According to r2SCAN, VAl3 (I4/mmm) (D022 structure, in tension along [001], other stresses relaxed) (remark: run without spin, though a magnetic state lies lower at the highest stress; past the first instability in r2SCAN) has an energy relative to the unstrained structure at 17.5% tensile strain of 278.2 meV/atom, an energy relative to the unstrained structure at 20% tensile strain of 345.8 meV/atom, an energy relative to the unstrained structure at 22.5% tensile strain of 416.0 meV/atom, an energy relative to the unstrained structure at 25% tensile strain of 487.6 meV/atom, an energy relative to the unstrained structure at 27.5% tensile strain of 559.2 meV/atom and an energy relative to the unstrained structure at 30% tensile strain of 630.1 meV/atom.
At the r2SCAN level, an ordered alloy formed by replacing 1 out of every 16 Ru atoms with Ga in Ru (P63/mmc) (neutral Ru15Ga supercell, space group P-6m2, uniaxial tension along [0001], all other stress components relaxed) (remark: run without spin, though a magnetic state lies lower at the highest stress) shows an energy relative to the unstrained structure at 1% tensile strain of 2.0 meV/atom, an energy relative to the unstrained structure at 2.5% tensile strain of 12.2 meV/atom, an energy relative to the unstrained structure at 5% tensile strain of 46.1 meV/atom, an energy relative to the unstrained structure at 7.5% tensile strain of 97.2 meV/atom, an energy relative to the unstrained structure at 10% tensile strain of 159.2 meV/atom and an energy relative to the unstrained structure at 12.5% tensile strain of 223.9 meV/atom.
At the r2SCAN level, BP (F-43m) (under (111)[11-2] shear, all other stress components relaxed) shows a deformation energy (42% strain in shear) of 622.3 meV/atom, a deformation energy (45.5% strain in shear) of 695.1 meV/atom, a deformation energy (46.4% strain in shear) of 708.8 meV/atom and a deformation energy (47.2% strain in shear) of 713.6 meV/atom.
According to r2SCAN, Si (P63/mmc) (hexagonal-diamond structure, in tension along [0001], other stresses relaxed) has an energy relative to the unstrained structure at 1% tensile strain of 1.4 meV/atom, an energy relative to the unstrained structure at 2.5% tensile strain of 8.3 meV/atom, an energy relative to the unstrained structure at 5% tensile strain of 31.8 meV/atom, an energy relative to the unstrained structure at 7.5% tensile strain of 68.5 meV/atom, an energy relative to the unstrained structure at 10% tensile strain of 116.3 meV/atom and an energy relative to the unstrained structure at 12.5% tensile strain of 172.8 meV/atom.
According to r2SCAN, Ag (Fm-3m) (under (001)[110] shear, all other stress components relaxed) (remark: past the first instability in r2SCAN) has a deformation energy (14% strain in shear) of 38.8 meV/atom, a deformation energy (17.5% strain in shear) of 55.6 meV/atom, a deformation energy (21% strain in shear) of 73.0 meV/atom and a deformation energy (24.5% strain in shear) of 90.0 meV/atom.
At the r2SCAN level, NbC (Fm-3m) (in tension along [111], other stresses relaxed) (remark: past the first instability in r2SCAN) shows an energy relative to the unstrained structure at 12.5% tensile strain of 225.1 meV/atom, an energy relative to the unstrained structure at 15% tensile strain of 315.4 meV/atom, an energy relative to the unstrained structure at 17.5% tensile strain of 417.0 meV/atom, an energy relative to the unstrained structure at 20% tensile strain of 527.7 meV/atom, an energy relative to the unstrained structure at 22.5% tensile strain of 645.1 meV/atom and an energy relative to the unstrained structure at 25% tensile strain of 767.0 meV/atom.
At the r2SCAN level, PtAl2 (Fm-3m) (fluorite structure, equibiaxial tensile strain in the (111) plane, relaxed along the plane normal) shows an energy relative to the unstrained crystal at 0.8% in-plane biaxial strain of 1.4 meV/atom, an energy relative to the unstrained crystal at 2% in-plane biaxial strain of 8.6 meV/atom, an energy relative to the unstrained crystal at 4% in-plane biaxial strain of 34.4 meV/atom and an energy relative to the unstrained crystal at 6% in-plane biaxial strain of 76.8 meV/atom.
According to r2SCAN, an ordered alloy formed by replacing 1 out of every 8 In atoms with Sn in InP (F-43m) (In7SnP8 (F-43m), uncharged cell, pure shear stress on (111) along [11-2], other stresses zero) has a deformation energy (21% strain in shear) of 47.2 meV/atom, a deformation energy (24.5% strain in shear) of 62.7 meV/atom, a deformation energy (28% strain in shear) of 80.1 meV/atom, a deformation energy (31.5% strain in shear) of 98.7 meV/atom, a deformation energy (35% strain in shear) of 118.2 meV/atom and a deformation energy (38.5% strain in shear) of 138.2 meV/atom.
According to r2SCAN, WC (P-6m2) (WC-type structure, in tension along [2-1-13], other stresses relaxed) has an energy relative to the unstrained structure at 1% tensile strain of 2.3 meV/atom, an energy relative to the unstrained structure at 2.5% tensile strain of 14.1 meV/atom, an energy relative to the unstrained structure at 5% tensile strain of 53.1 meV/atom, an energy relative to the unstrained structure at 7.5% tensile strain of 111.8 meV/atom, an energy relative to the unstrained structure at 10% tensile strain of 185.2 meV/atom and an energy relative to the unstrained structure at 12.5% tensile strain of 269.0 meV/atom.
According to r2SCAN, Si2N2O (Cmc21) (sinoite-type structure with c < b < a, uniaxial tensile loading along [010], all other stress components relaxed to zero) has an energy relative to the unstrained structure at 30% tensile strain of 646.4 meV/atom, an energy relative to the unstrained structure at 31.2% tensile strain of 688.2 meV/atom, an energy relative to the unstrained structure at 31.9% tensile strain of 708.5 meV/atom and an energy relative to the unstrained structure at 32.5% tensile strain of 729.0 meV/atom.
According to r2SCAN, CoSi (P213) (B20 structure, in shear on (001) along [110], other stresses relaxed) has a deformation energy (21% strain in shear) of 173.5 meV/atom and a deformation energy (24.5% strain in shear) of 226.9 meV/atom.